Within r²SCAN, Ti₄Al₂ON (P3̄m1, trigonal) is found to have a heat of formation of -1.4 eV atom⁻¹.
Ti₂WPd (P4/mmm, tetragonal) was studied in r²SCAN, where its V/N equals 16 Å^3/atom.
Within r²SCAN, Y₂Co₂NiB₆ (Cmmm, orthorhombic) is found to have a computed band-gap energy of 0.0 eV.
Within r²SCAN, Ba₃Ta₄O₁₂ (Im3̄m, cubic) is found to have a shear modulus of 121 GPa and a Young modulus of 302 GPa.
Sc₂CBr₂ (R3̄m, rhombohedral) (level: amset-hse06, length: 12, thickness: 3, oxide: 0.7, gates: 2, supply: 0.6, off: -8) was studied in DEVSIM and ngspice, from AMSET on HSE06's bands, where its ring oscillator stage delay equals 7.7 ps and its RO energy/cycle per stage equals 2.39 fJ.
Sc3CO2 (Immm) was studied in linear response in r²SCAN, where its λ equals 0.29.
Within r²SCAN, BaBi2O4 (C2/m) is found to have a computed Eg^dir of 3.23 eV and a computed band gap with SOC of 3.08 eV.
Within r²SCAN, for the best-conducting or the mean polarisation, Ca2Ag5 (Ibam) (remark: above a zero of ε1 at 3.91 eV that is too damped to count) is found to have a lowest plasmon energy for the most conductive or the average polarisation of 9.09 eV.